BaHfS3 (space group Pm-3m); r²SCAN+rVV10; bulk over shear modulus: 1.73; longitudinal sound speed: 5.17 km/s; transverse sound speed: 2.95 km/s; mean sound speed: 3.28 km/s; Debye temperature: 336 K; minimum lattice thermal conductivity: 0.73 W/(m K)
ZnSc4GeC2 (space group P-6m2); r2SCAN (remark: metallic, and in good metals electrons carry most of the heat); bulk over shear modulus: 1.59; longitudinal sound speed: 6.40 km/s; transverse sound speed: 3.74 km/s; mean sound speed: 4.15 km/s; Debye temperature: 482 K; minimum lattice thermal conductivity: 1.2 W/(m K)
ZnLa5Se4 (space group I4/mmm); r²SCAN+rVV10 (remark: metallic, and in good metals electrons carry most of the heat); bulk over shear modulus: 2.58; longitudinal sound speed: 4.05 km/s; transverse sound speed: 2.05 km/s; mean sound speed: 2.29 km/s; Debye temperature: 224 K; minimum lattice thermal conductivity: 0.49 W/(m K)
InLaS3 (space group P2_1/m); r2SCAN; bulk over shear modulus: 2.30; longitudinal sound speed: 4.78 km/s; transverse sound speed: 2.51 km/s; mean sound speed: 2.81 km/s; Debye temperature: 290 K; minimum lattice thermal conductivity: 0.66 W/(m K)
TlLu3C (space group Pm-3m); r2SCAN (remark: metallic, and in good metals electrons carry most of the heat); bulk over shear modulus: 1.15; longitudinal sound speed: 4.21 km/s; transverse sound speed: 2.67 km/s; mean sound speed: 2.94 km/s; Debye temperature: 315 K; minimum lattice thermal conductivity: 0.69 W/(m K)
Ce2Rh2Ga (space group C2/c); r2SCAN (remark: metallic, and in good metals electrons carry most of the heat); bulk over shear modulus: 3.78; longitudinal sound speed: 3.63 km/s; transverse sound speed: 1.61 km/s; mean sound speed: 1.81 km/s; Debye temperature: 196 K; minimum lattice thermal conductivity: 0.50 W/(m K)
ZnCa3Sr4 (space group P4/mmm); r2SCAN (remark: metallic, and in good metals electrons carry most of the heat); bulk over shear modulus: 1.91; longitudinal sound speed: 3.31 km/s; transverse sound speed: 1.84 km/s; mean sound speed: 2.05 km/s; Debye temperature: 172 K; minimum lattice thermal conductivity: 0.31 W/(m K)
Sr3AuGa3Ge2 (space group P-62m); r2SCAN (remark: metallic, and in good metals electrons carry most of the heat); bulk over shear modulus: 1.65; longitudinal sound speed: 3.89 km/s; transverse sound speed: 2.25 km/s; mean sound speed: 2.50 km/s; Debye temperature: 260 K; minimum lattice thermal conductivity: 0.57 W/(m K)
CuNi3 (space group P6_3/mmc); r2SCAN (remark: metallic, and in good metals electrons carry most of the heat); bulk over shear modulus: 2.48; longitudinal sound speed: 5.83 km/s; transverse sound speed: 2.99 km/s; mean sound speed: 3.34 km/s; Debye temperature: 451 K; minimum lattice thermal conductivity: 1.3 W/(m K)
praseodymium indate perovskite; r2SCAN; bulk over shear modulus: 2.51; longitudinal sound speed: 5.85 km/s; transverse sound speed: 2.98 km/s; mean sound speed: 3.34 km/s; Debye temperature: 414 K; minimum lattice thermal conductivity: 1.1 W/(m K)
AuCuPdMg3Y3 (space group P-6); r2SCAN (remark: metallic, and in good metals electrons carry most of the heat); bulk over shear modulus: 3.18; longitudinal sound speed: 4.13 km/s; transverse sound speed: 1.95 km/s; mean sound speed: 2.19 km/s; Debye temperature: 233 K; minimum lattice thermal conductivity: 0.57 W/(m K)
Rh2BaB2N (space group I4/mmm); r2SCAN (remark: metallic, and in good metals electrons carry most of the heat); bulk over shear modulus: 3.21; longitudinal sound speed: 5.53 km/s; transverse sound speed: 2.59 km/s; mean sound speed: 2.92 km/s; Debye temperature: 367 K; minimum lattice thermal conductivity: 1.1 W/(m K)